r2SCAN+rVV10 run on α-cristobalite SiO2(101) with 4.9 single silanols per nm², band of the twist of SiH2 bonded to two O (one mode per cell) at the reacting site after the step O-SiH2I* + H2O → O-SiH2(OH)* + HI (earlier: SiH2I2 binds at O-H and loses I as HI), 1.6 nm² cell (remark: not checked against measurements; the product may have lower forms) finished: infrared intensity I⊥ (per cell, field perpendicular to the surface plane) = 2.1 km/mol
HSE run on rhombohedral barium titanate, Cd_{Ba}, using elemental reference phases for the atomic chemical potentials (remark: not checked against measurements) finished: defect formation energy at mid-gap = 5.31 eV, energetically most favorable charge state, Fermi level halfway between VBM and CBM = 0.00 e, defect formation energy of the +4 charge state for EF at the valence band edge = 1.92 eV, defect formation energy of the +2 charge state for EF at the valence band edge = 3.37 eV, defect formation energy of the 0 charge state for EF at the valence band edge = 5.31 eV